First-principles data

| compound | symmetry | case | method | remark | result |
|---|---|---|---|---|---|
| InScO$_3$ | R32 | - | LDA | doubtful | hole mass (harmonic mean over directions) 1.367 m_e |
| HfSn$_2$SiO$_8$ | Cmm2 | - | LDA | - | hole mass (harmonic mean over directions) 1.674 m_e |
| Sr3Ti2SnO9 | P4/mmm | - | PBEsol | doubtful | hole mass (harmonic mean over directions) 1.157 m_e |
| magnesite (magnesium carbonate) | - | - | PW91 | - | hole mass (harmonic mean over directions) 3.643 m_e |
| PbCd4S4Se | I-4m2 | +3% biaxial strain in the (100) plane, other dimensions held | LDA | doubtful | hole mass (harmonic mean over directions) 1.521 m_e; energy relative to the unstrained cell 17.59 meV/atom |
| Li$_3$Te$_4$TaO$_{12}$ | P1 | -2.25% biaxial strain in the (001) plane | GLLB-SC | - | hole mass (harmonic mean over directions) 2.368 m_e |
| RbTlO | P4/nmm | - | PBEsol | - | hole mass (harmonic mean over directions) 0.997 m_e |
| Cd3Mg4S4Se3 | R3m | - | PBEsol | doubtful: the differences between the cells may be largely numerical noise or rounding | hole mass (harmonic mean over directions) 0.440 m_e |
| GeSi4 | C2/m | +2% uniaxial strain along [010] | LDA | - | hole mass (harmonic mean over directions) 0.207 m_e |
| Mg$_3$In$_2$GeO$_8$ | Cm | - | mBJ | doubtful | hole mass (harmonic mean over directions) 4.787 m_e |
| BaPbHf$_2$O$_6$ | P4/mmm | -2.4% biaxial strain in the (001) plane | PBE | doubtful | hole mass (harmonic mean over directions) 0.537 m_e |
| HgZn5Se6 | Pm | - | r²SCAN | - | hole mass (harmonic mean over directions) 0.273 m_e |
| NaMn$_2$InS$_4$ | I$\bar{4}$2m | - | PBE | - | hole mass (harmonic mean over directions) 1.764 m_e; largest spin moment on one atom 4.003 μB |
| In$_3$GaSe$_2$S$_2$ | P3m1 | - | LDA | - | hole mass (harmonic mean over directions) 0.141 m_e |
| La$_2$YLuO$_6$ | P3m1 | -0.5% uniaxial strain along [0001] | AM05 | - | hole mass (harmonic mean over directions) 1.103 m_e |
| Cd$_7$S$_4$Se$_3$ | R3m | - | PBEsol | - | hole mass (harmonic mean over directions) 0.257 m_e |
| Sc$_2$BiAlO$_6$ | P$\bar{6}$m2 | at 16 GPa | LDA | - | hole mass (harmonic mean over directions) 0.990 m_e |
| HfZr$_3$O$_8$ | Amm2 | -0.5% biaxial strain in the (010) plane | rSCAN | doubtful | hole mass (harmonic mean over directions) 1.550 m_e |
| bismuth(III) fluoride (BiF$_3$) | Pnma | -1.5% biaxial strain in the (001) plane | PBE | doubtful | hole mass (harmonic mean over directions) 4.029 m_e |
| Hf$_3$TiO$_8$ | P$\bar{4}$2m | on the lattice of Hf3ZrO8 | PBEsol | doubtful | hole mass (harmonic mean over directions) 2.551 m_e |
| SrBi$_2$TiO$_6$ | R32 | - | AM05 | - | hole mass (harmonic mean over directions) 0.552 m_e |
| Pb2HfSnO6 | I4mm | - | PBE | - | hole mass (harmonic mean over directions) 0.690 m_e |
| low cristobalite (silicon(IV) oxide) | - | at 1.5 GPa | PBEsol | - | hole mass (harmonic mean over directions) 2.012 m_e |
| θ-aluminum(III) oxide | C2/m | +1.5% uniaxial strain along [010] | PBEsol | - | hole mass (harmonic mean over directions) 4.764 m_e |